Calculated properties

PET-MAD-S 1.6 (machine-learned potential) run on tungsten selenide (WSe3) in Pm-3m, No. 221 finished: polycrystalline longitudinal elastic wave velocity vl = 4.289 km s⁻¹, vt (polycrystal) = 1.950 km s⁻¹, θD from elastic constants = 212.5 K